Crystal & Space group & System & Theory & Remark & Result & experimental value \\
\hline
W$_2$SSe$_3$ & P3m1, trigonal & neutral Se vacancy (site 1 of 3), supercell size: 24 atoms, reference: pure elements & PET-OMat-S+D3(BJ) (machine-learned potential) & - & formation energy 3.28 eV & - \\
ZrSn$_2$S$_4$Se$_2$ & P3m1, trigonal & neutral S-on-Se antisite (next to 3 Sn), cell size N$_{atoms}$ = 36 & PBE+D3(BJ) & - & average outward displacement of the defect's nearest neighbors -0.022 Å; maximum change in position of a host atom 0.028 Å & - \\
Ge$_2$SiC & Cm, monoclinic & - & r2SCAN & - & calculated bandgap energy 0.00 eV & - \\
ScCl3 & R-3 & sheet, 1 layer & LDA & - & m$_e$* 1.74 m₀ & - \\
In$_2$Al$_3$Sb$_5$ & Cm, monoclinic & Ga substitutional on In (site 1 of 2), 1/6 substitution & PBE & - & lattice constant a 7.791 Å; lattice constant b 4.500 Å; unit-cell edge length c 18.53 Å; ⟨d⟩ from the doped site to its 4 NNs 2.685 Å; volumetric strain based on volume per atom -1.314 % & - \\
tetragonal SrHfO$_3$ & I4/mcm, tetragonal & (100) facet, t$_{film}$ = 11.4 Å & PBE & - & EA 2.07 eV & - \\
PtPdSi$_2$ & Pmn2$_1$, orthorhombic & (010) facet, t$_{film}$ = 16.6 Å & LDA & - & average nearest-neighbor distance 2.398 Å; film thickness measured between the outermost atomic centers 15.57 Å; minimum interatomic distance 2.352 Å & - \\
L12 NiPt$_3$ & Pm$\bar{3}$m, cubic & Zn substitutional on Pt, 8.33% Zn substitution & PBEsol & doubtful & net spin magnetisation per cell 4.068 μB & - \\
CrTiZrN3 & Imm2 & (010) surface, 4.4 Å film & r2SCAN & - & workfunction 3.09 eV & - \\
fluorite-type SrCl$_2$ & Fm$\bar{3}$m, cubic & - & SCAN & - & calculated minimum vertical band gap 5.970 eV & band gap = 7.5 eV \\
MnCoNi$_2$ & F$\bar{4}$3m, cubic & (110) facet, t$_{film}$ = 4.0 Å & MEAM (force field) & - & surface energy 1.65 J/m² & - \\
Al$_5$As$_4$Sb & I$\bar{4}$, tetragonal & Sn substitutional on Sb, 1/4 substitution & PBE & - & lattice constant a 9.225 Å; unit-cell edge length c 5.834 Å; ⟨d⟩ from the doped site to its 4 NNs 2.646 Å; volumetric strain based on volume per atom 0.243 % & - \\
CuZnS$_2$ & P$\bar{4}$m2, tetragonal & neutral Zn vacancy, cell size N$_{atoms}$ = 32 & r2SCAN & - & DOS within ~0.4 eV of E$_F$ 0.636 states/eV per atom & - \\
Li2AuAlAs2 & R3m & (11-20) surface, 8.5 Å film & PBEsol & - & ionization potential (IP) 4.10 eV & - \\
Pt$_2$SSe$_3$ & Pm, monoclinic & 2D form, 1 monolayer & rev-vdW-DF2 & doubtful & ionization potential (IP) 6.16 eV & - \\
β-SbO$_2$ & C2/c, monoclinic & (001) facet, t$_{film}$ = 14.3 Å & PBEsol & doubtful: the cells may differ in a second way, such as a distortion that only some of them made, so their differences needn't come from the stated change & average nearest-neighbor distance 2.012 Å; minimum interatomic distance 1.968 Å & - \\
KAgSiO$_3$ & C2/c, monoclinic & - & PBE+D3(BJ) & - & calculated bandgap energy 1.65 eV & - \\
Fe$_2$CoNiB$_4$ & Pm, monoclinic & neutral Fe-on-Ni antisite, cell size N$_{atoms}$ = 32 & PBE & - & DOS within ~0.4 eV of E$_F$ 0.622 states/eV per atom; spin polarisation of the electronic states near the Fermi level -43.96 %; net spin magnetisation per cell 7.386 μB; largest local magnetic moment (spin contribution) 1.138 μB & - \\
ZnGeN$_2$ & P2$_1$/c, monoclinic & (010) facet, t$_{film}$ = 15.9 Å & HSE06@PBE & - & calculated minimum vertical band gap 2.927 eV & bulk ZnGeN2 (Pna21): band gap = 3.2 eV \\
Ga2AlInO6 & Cm & - & PBE & doubtful: it includes the strain energy of another functional's geometry & ΔH$_{mix}$ relative to GaAlO$_3$ (Cm) and GaInO$_3$ (Cm) -20.45 meV/atom & - \\
Mg2Mo3O8 & P63mc & F substituting for O (next to 1 Mg and 3 Mo), 1 in 16 & PBEsol & doubtful: the cells may differ in a second way, such as a distortion that only some of them made, so their differences needn't come from the stated change & DOS within ~0.4 eV of E$_F$ 0.183 states/eV per atom & - \\
TiIrSi$_2$ & - & (100) slab, approximately 8 Å thick, indexed in the ordered unit cell, with Pt on the outermost Ir sites & PBEsol & - & workfunction 4.49 eV & - \\
Sc4InN5 & C2/m & - & PBE & - & mean atomic volume 11.8 Å³ per atom & - \\
MnP$_2$GeSe$_6$ & C2, monoclinic & 2D form, 1 monolayer & LDA & - & largest local magnetic moment (spin contribution) 4.245 μB & - \\
Na$_3$LiF$_4$ & Pm$\bar{3}$m, cubic & - & r2SCAN & - & mean atomic volume 11.3 Å³ per atom & - \\
Y$_3$TiO$_6$ & R3, rhombohedral & - & SevenNet-l3i5 (machine-learned potential) & - & bulk modulus B 138 GPa & - \\
MgZnO$_2$ & R3m, rhombohedral & (11$\bar{2}$0) facet, t$_{film}$ = 4.8 Å & rigid-ion Morse (force field) & - & surface energy 1.29 J/m² & - \\
CsKSnCl6 & F-43m & (110) surface, 14.9 Å film & PBE & - & average nearest-neighbor distance 2.701 Å; film thickness measured between the outermost atomic centers 14.52 Å; minimum interatomic distance 2.450 Å & - \\
Mg$_2$Hg$_2$S$_3$Se & R3m, rhombohedral & (11$\bar{2}$0) facet, t$_{film}$ = 8.4 Å & r2SCAN & - & average nearest-neighbor distance 2.443 Å; film thickness measured between the outermost atomic centers 6.745 Å; minimum interatomic distance 2.385 Å & - \\
CoRh2Ir & Pmm2 & - & RPBE & - & magnetization M 0.70 μB/atom & - \\
MgAl$_7$ & R$\bar{3}$m, rhombohedral & (11$\bar{2}$0) facet, t$_{film}$ = 4.3 Å & PET-MAD-S 1.6 (machine-learned potential) & - & surface energy 0.97 J/m² & - \\
MgZnTe$_2$ & P3m1, trigonal & - & PBE & doubtful: it includes the strain energy of another functional's geometry & enthalpy of formation -0.64 eV/atom & - \\